First-principles data

Q: What does r2SCAN+rVV10 give for the reaction Si-O + HF → Si-F + H-O of one molecule with one Si-O bond in amorphous phase of La₂Si₂O₇ (final state, representative 1.61 Å Si–O bond, attacked Si with 4 O neighbours, leaving O with 1 Si + 3 La neighbours at 94°, 96°, 145° to the bond) (remark: a learned potential made the glass; other bonds change too; the attacked bond doesn't fully break)?
A: The distance from the attacked Si to the leaving O is 1.69 Å, the distance from the attacked Si to the molecule's F is 1.84 Å, the distance from the molecule's F to the transferred H is 1.93 Å and the distance from the leaving O to the transferred H is 1.01 Å.

Q: What does optB88-vdW//rev-vdW-DF2 give for the reaction AlH2(acac)* → AlH2* + acac* on Al/Cu-terminated η2-CuAl(001) (axes b < c < a) (acac: acetylacetonate) (remark: the same calculation in rev-vdW-DF2 missed its lab check; no saddle was found on the path)?
A: The energy of the proposed path's top above the adsorbed reactant is 1.44 eV and the energy of the proposed path's top relative to the gas-phase reactant is -1.45 eV.

Q: What does rev-vdW-DF2 give for the band of the skeletal bend at N bonded to two C and Si (mixed with the motion of the slab's own bonds; one mode per cell) at the reacting site after the step HfCp(NMe2)3 → Hf(C5H5)(NMe2)2* + NMe2* on clean silicon (100) surface with p(2×2) dimer buckling (supercell cross-section 1.2 nm²) (remark: not checked against measurements; the product may have lower forms)?
A: The infrared intensity (per cell, field normal to the surface) is 0.5 km/mol.

Task: estimate the DD-PBE0 on r2SCAN geometries result for an extra Co atom in organosilicate glass (SiCOH) with CH₂ as a quarter of its bridges (defect charge -1, EF at mid-gap, mean over cells (lowest-energy site in each)) (remark: not checked against measurements; the glass is a bond-switching model).
Answer: solution energy (against a free Co atom) 1.32 eV

Task: estimate the r2SCAN on r2SCAN+rVV10 geometries result for intact adsorbed ZrCl4 on β-Si₃N₄(0001):F,NH (6.0 and 6.0 nm⁻²) (surface coverage 0.67 nm⁻²).
Answer: shift of the vacuum level by the adsorbate (relative to the adsorbate-free surface) 0.42 eV

Q: What does r2SCAN+rVV10 give for the band of the O-H stretch of hydrogen-bonded OH bonded to Si (one mode per cell) at the reacting site before the step O-Ru(C5H5)* + H2O + H2O → O-Ru(OH)* + CpH + H2O (earlier: RuCp2 binds at O-H and loses Cp as CpH) on α-cristobalite SiO2(101) with 4.9 single silanols per nm² (1.6 nm² cell) (remark: such values missed their lab check in r2SCAN+rVV10; rough for a hydrogen-bonded group)?
A: The anharmonic wavenumber (Morse estimate) is 3307 cm-1.

Task: estimate the HSE06 + one-dimensional multiphonon theory result for Ge on Si's site next to Mg on Si's site in 4H-SiC in P63mc (on the hexagonal site of Si and the quasi-cubic site of Si, net spin 2 μB at charge 0 and 1 μB at charge -1) (remark: the pair isn't bound at some charges; the carrier changes its orbital on the way; from an extrapolated curve; such values missed their lab check badly, and real capture can be far faster).
Answer: direct multiphonon capture cross-section at 300 K (hole capture at charge -1) 2e-14 cm², direct multiphonon capture cross-section at 150 K (hole capture at charge -1) 3.5e-14 cm², direct multiphonon capture cross-section at 450 K (hole capture at charge -1) 1.6e-14 cm², direct multiphonon capture coefficient at 300 K (hole capture at charge -1) 1.8e-07 cm³/s and activation energy of the capture cross-section near 300 K (hole capture at charge -1) -0.02 eV

Q: What does PBE0-D3(BJ)//ωB97X-D3(BJ) give for the product-side complex on the gas-phase ligand-exchange pathway from RuOF₄ + Al(C₂H₅)₃ to RuO(C₂H₅)F₃ + Al(C₂H₅)₂F (multiplicity = 1) (remark: not checked against measurements)?
A: The enthalpy at 298 K relative to the separated reactants is -342.7 kJ/mol.